According to LDA, triclinic Cu₂InGaTe₂Se₂ in P1 has a heat of formation of -0.33 eV/atom. According to PBEsol, VTa2NbC4 in Cmmm has a heat of formation of -0.61 eV/atom. According to r2SCAN-L, tetragonal ZnFeSe₂ in P4̄m2 (remark: not the ground state; doubtful: it includes the strain energy of another functional's geometry) has a heat of formation of -0.32 eV/atom. At the SevenNet-l3i5 (machine-learned potential) level, In2SnBr2I2 in C2/m shows a heat of formation of -0.70 eV/atom. According to LDA, tetragonal ordered BeS₀.₅Se₀.₅ in I4̄2d has a heat of formation of -1.00 eV/atom. According to r2SCAN, SnCd4Se2Te3 in R3m has a heat of formation of -0.47 eV/atom. According to LDA, MgZn3O4 in R3m has a heat of formation of -1.91 eV/atom. At the PBEsol level, tetragonal Ta₂Ge₃ in I4/mmm shows a heat of formation of -0.15 eV/atom. At the MACE-MPA-0 (machine-learned potential) level, TaFeRh2 in P4/mmm shows a heat of formation of -0.43 eV/atom. At the PBEsol level, La2Zn2AsSbO2 in P4mm shows a heat of formation of -1.83 eV/atom. According to r2SCAN+D3(BJ), catangasite (Ca₃Ga₃Si₂TaO₁₄) has a heat of formation of -2.94 eV/atom. According to r2SCAN, monoclinic Sc₃Hf₂ZrNi₆ in C2/m has a heat of formation of -0.43 eV/atom. According to WC, trigonal LiScSSe in P3m1 has a heat of formation of -1.76 eV/atom. According to HSE06, trigonal Ge₂SiC in P3m1 has a heat of formation of 0.48 eV/atom. According to PBEsol, Ba4CuPdO6 in C2/m has a heat of formation of -2.05 eV/atom. At the BEEF-vdW level, GaBNSb in Pmc21 shows a heat of formation of 0.03 eV/atom.